Computed values

Crystal; Case; Functional; Remark; Result
gas-phase oxidative addition Ru(tmm)(CO)2 + HI → RuH(tmm)I(CO)2; tmm: trimethylenemethane; r²SCAN-D4//ωB97X-D3(BJ); "the same calculation in ωB97M-V missed its lab check on activation energies; the saddle lies below the product"; activation enthalpy ΔH‡ at 298 K for the singlet pathway from isolated reactants -55.8 kJ/mol
gas-phase reaction Si3H8 + HF → SiH(SiH3)2F + H2; -; r²SCAN-D4//PBE0-D3(BJ); "not checked against measurements; the barrier from the reactants' complex may be much higher"; Δ‡H (one step, 298 K, from separated reactants) 114.4 kJ/mol
gas-phase reaction Si(OH)(OtBu)3 + H2O → Si(OH)2(OtBu)2 + tBuOH; -; ωB97M(2)//PBE0-D3(BJ); "not checked against measurements; the barrier from the reactants' complex may be much higher"; Δ‡H (one step, 298 K, from separated reactants) 108.8 kJ/mol
gas-phase reaction Ru(EtCp)Et(CO)2 + H2 → Ru(EtCp)H(CO)2 + C2H6; -; PBE0-D3(BJ); "not checked against measurements; oxidative addition wasn't searched"; "Δ‡H (one step, 298 K, from separated reactants) 179.4 kJ/mol; entropy of the transition state relative to the separated reactants at 298 K and 1 bar, single step -107 J/(mol K)"